Computed values

## Ga2 La1 (space group #191), ion: Ga, by: vacancy, directions: 1
a learned potential (on structures that it relaxed and DFT didn't) results
migration barrier for Ga by vacancies along the easiest path, by a learned potential: 0.50 eV

## Ni12 Pt2 Si7 (space group #174)
r²SCAN results
density: 8.88 g/cm³
energy above competing phases: 30 meV/atom
cohesive energy: 5.29 eV/atom
states at Fermi level: 0.24 per eV per atom

## C3 K5 N6 (space group #229), (110)-oriented surface
the study of adsorption in HSE06+D4 (starting from r²SCAN's structures) results
adsorption energy of O by HSE06+D4: 1.96 eV

## ZrTa3N6 (space group P21/m)
r²SCAN results
formation energy: -1.38 eV per atom

## Mg3 Rh1 Sn1 (space group #63), (113)-oriented surface
GGA-PBEsol results
surface energy: 1.05 J/m²

## As2 Ba3 Pd1 (space group #166), (01-15)-oriented surface
r²SCAN results
surface energy: 0.60 J/m²

## B4 W1 (space group #194)
r²SCAN results
density: 8.24 g/cm³
energy above competing phases: 437 meV/atom
cohesive energy: 6.36 eV/atom
states at Fermi level: 0.39 per eV per atom

## ScTiO (space group P4/nmm), (001) surface
r²SCAN results
work function: 1.59 eV

## CaW5B18 (space group P3m1)
r²SCAN results
bulk modulus: 211 GPa

## Ru1 Si1 Ti1 (space group #46), (231)-oriented surface
r²SCAN results
surface energy: 2.23 J/m²

## Au4 Ba1 Bi12 (space group #204)
r²SCAN+rVV10 results
net magnetic moment: 0.00 μB per atom

## Cu13 Si2 (space group #2)
RPBE results
adsorption energy of O by RPBE: 0.18 eV
adsorption energy of CO by RPBE: -0.51 eV
adsorption energy of O less that of CO by RPBE: 0.69 eV

## Ca2Mg2Ga15 (space group R-3m), (01-12) surface
r²SCAN results
remark: perhaps lowered by a distortion
surface energy: 0.49 J/m²

## NaCl-type PaC
r²SCAN results
density: 12.27 g/cm³
energy above competing phases: -52 meV/atom
cohesive energy: 7.57 eV/atom
states at Fermi level: 0.77 per eV per atom

## Sc5Bi4Se (space group I4/mmm)
r²SCAN+rVV10 results
elongation of the equilibrium shape: 1
flatness of the equilibrium shape: 1
mean surface energy of the equilibrium shape: 0.585 J/m²
formation energy of a 5 nm particle: -0.886 eV per atom
sphericity of the equilibrium shape: 0.81

## ScAl(BO3)2 (space group R-3)
r²SCAN results
depth of the self-trapped hole's level: 2.17 eV
hole self-trapping energy: 0.722 eV

## MnRhGe (space group Ima2)
r²SCAN results
bulk modulus: 155 GPa

## La1 N1 O2 Ti1 (space group #24), (103)-oriented surface
r²SCAN results
ionization potential: 4.72 eV

## Hf6 N1 Zr3 (space group #36)
r²SCAN results
density: 10.84 g/cm³
energy above competing phases: 21 meV/atom
cohesive energy: 6.42 eV/atom
states at Fermi level: 0.64 per eV per atom

## O3 Si1 Sr1 (space group #221)
r²SCAN+rVV10 results
shear modulus: 168 GPa
Young's modulus: 407 GPa

## Cu1 Pd6 Sb1 (space group #12)
r²SCAN results
shear modulus: 44 GPa
Young's modulus: 122 GPa

## MgNiIr (space group Imma)
r²SCAN results
shear modulus: 77 GPa
Young's modulus: 202 GPa

## C2 Hf2 Nb1 (space group #15)
r²SCAN results
elongation of the equilibrium shape: 1.07
flatness of the equilibrium shape: 1.005
share of the equilibrium shape on its main form of face: 60 %
mean surface energy of the equilibrium shape: 2.12 J/m²
formation energy of a 5 nm particle: -0.530 eV per atom
sphericity of the equilibrium shape: 0.84

## Ag2 Ga5 Mg4 (space group #10), (10-4)-oriented surface
r²SCAN results
surface energy: 0.80 J/m²

## Zr5Ge3 (space group P63/mcm), (11-22) surface
GGA-PBEsol results
surface energy: 1.92 J/m²

## Ag1 Al1 S1 Se1 (space group #9)
r²SCAN+rVV10 results
density: 4.53 g/cm³
energy above competing phases: 3 meV/atom
cohesive energy: 3.98 eV/atom

## MgAl2O4 spinel
HSE06 with spin-orbit coupling where it matters, at 300 K results
density-of-states mass of the electrons in HSE06: 0.39 mₑ

## Ca4 O11 Ti4 (space group #1)
r²SCAN results
net magnetic moment: 0.10 μB per atom

## Lu2 O6 W1 (space group #13), neutral vacancy on the W sublattice, W-rich chemical potentials
r²SCAN results
formation energy: 14.20 eV

## Sc3InS6 (space group C2/c)
r²SCAN+rVV10 results
shear modulus: 39 GPa
Young's modulus: 96 GPa

## RuRh (space group Pmma)
r²SCAN results
volume: 13.6 Å³ per atom

## Chevrel-phase Mo3Te4
r²SCAN+rVV10 results
bulk modulus: 43 GPa